1. In3GaSbBi3 (Pmm2, orthorhombic), uniaxial strain ε = +1% along [100]: GGA-PBEsol N(E) within ~0.2 eV of E_F 0.315 states/eV per atom, E(ε) − E(0) 0.443 meV/atom, uniaxial stress (+ tensile, − compressive) 0.417 GPa
2. orthorhombic nickel germanide, at p = 9 GPa: MS2 N(E) within ~0.2 eV of E_F 0.248 states/eV per atom
3. MnCo4Ni3 (P-4m2, tetragonal), ε = +2% along [001], all other strain components zero: LDA N(E) within ~0.2 eV of E_F 1.118 states/eV per atom, spin polarization around the Fermi energy -28.75 %, highest spin magnetic moment among all atomic sites 2.883 μ_B
4. PdAuAl4 (R-3m), at 2.5 GPa: GGA-PBEsol N(E) within ~0.2 eV of E_F 0.340 states/eV per atom
5. palladium (Pd): LDA N(E) within ~0.2 eV of E_F 2.134 states/eV per atom, mean Fermi speed 2.952 10⁵ m/s, shear modulus (VRH average) 56.02 GPa, polycrystalline Young's modulus (Hill) 155.7 GPa, stiffness matrix element C11 274.4 GPa, stiffness matrix element C12 215.3 GPa; vs experiment: shear modulus 46.15 GPa (cubic, 298 K), Young's modulus 123 GPa (polycrystal, 293 K), C11 227.1 GPa (fcc, 298 K), C12 176.1 GPa (fcc, 0 K)
6. Mn2Fe3Co3 (Pmm2, orthorhombic): GGA-PBE (remark: doubtful) N(E) within ~0.2 eV of E_F 1.189 states/eV per atom, spin polarization around the Fermi energy 22.15 %, highest spin magnetic moment among all atomic sites 1.515 μ_B
7. Ta2CrC3 (Immm, orthorhombic): GGA-PBE N(E) within ~0.2 eV of E_F 0.275 states/eV per atom, spin polarization around the Fermi energy 5.15 %, highest spin magnetic moment among all atomic sites 2.353 μ_B
8. rock-salt indium(III) arsenide (Fm-3m, cubic), uniaxial strain ε = -0.8% along [110]: WC N(E) within ~0.2 eV of E_F 0.559 states/eV per atom, mean Fermi speed 8.492 10⁵ m/s
9. Sr2MnPtO6 (P4/mmm, tetragonal): GGA-PBE N(E) within ~0.2 eV of E_F 0.566 states/eV per atom, spin polarization around the Fermi energy 16.85 %
10. TiNbO4 (I-4m2, tetragonal), applied [100]–[001] shear of +2.25%: GGA-PBE N(E) within ~0.2 eV of E_F 0.564 states/eV per atom, spin polarization around the Fermi energy 60.20 %, highest spin magnetic moment among all atomic sites 0.417 μ_B, E(ε) − E(0) 0.441 meV/atom, σ_shear 0.584 GPa
11. PtNi3GeSi3 (Pm, monoclinic): GGA-PBEsol N(E) within ~0.2 eV of E_F 0.313 states/eV per atom
12. In5Sn (R32, rhombohedral): optB88-vdW N(E) within ~0.2 eV of E_F 0.508 states/eV per atom
13. Pt2Pd2GeSi3 (Pm): rSCAN N(E) within ~0.2 eV of E_F 0.253 states/eV per atom
14. TaNb2V2N5 (R3m, rhombohedral), at p = 8 GPa: r²SCAN+rVV10 N(E) within ~0.2 eV of E_F 0.601 states/eV per atom
15. Si2CGe (P3m1, trigonal), uniaxial strain ε = -1.2% along [0001]: GGA-PBEsol N(E) within ~0.2 eV of E_F 0.254 states/eV per atom, mean Fermi speed 5.359 10⁵ m/s, E(ε) − E(0) 1.218 meV/atom, uniaxial stress (+ tensile, − compressive) -2.439 GPa
16. gamma′-TaCo3: GGA-PBE N(E) within ~0.2 eV of E_F 0.894 states/eV per atom, mean Fermi speed 2.658 10⁵ m/s
17. LaMn3Si2 (P6/mmm, hexagonal), in the LaOs3Si2 lattice: GGA-PBEsol (remark: doubtful) N(E) within ~0.2 eV of E_F 0.937 states/eV per atom
18. tin ditelluride (SnTe2), atomically thin sheet: GGA-PBEsol N(E) within ~0.2 eV of E_F 0.526 states/eV per atom
19. indium triphosphide (InP3) (R-3m, rhombohedral): r²SCAN (remark: doubtful) N(E) within ~0.2 eV of E_F 0.098 states/eV per atom
20. NbSiO4 (Cmmm): GGA-PBE N(E) within ~0.2 eV of E_F 0.209 states/eV per atom, shear modulus (VRH average) 156.5 GPa, polycrystalline Young's modulus (Hill) 391.1 GPa
21. Sr2RuNbO6 (P4/mmm, tetragonal), uniaxial strain ε = -2% along [110]: PW91 N(E) within ~0.2 eV of E_F 0.235 states/eV per atom, highest spin magnetic moment among all atomic sites 0.858 μ_B
22. ordered Ta0.5Nb0.5As0.5P0.5 (Cm, monoclinic): LDA N(E) within ~0.2 eV of E_F 0.162 states/eV per atom
23. niobium disulphide (NbS2), atomically thin sheet: GGA-PBE N(E) within ~0.2 eV of E_F 0.850 states/eV per atom
24. siderite (FeCO3) (R-3c), on the lattice of MgCO3: GGA-PBEsol N(E) within ~0.2 eV of E_F 0.918 states/eV per atom, spin polarization around the Fermi energy -100 %, highest spin magnetic moment among all atomic sites 3.385 μ_B; vs experiment: unstrained FeCO3 (calcite type, R-3c): ordered moment 5 μB (for Fe, neutron diffraction)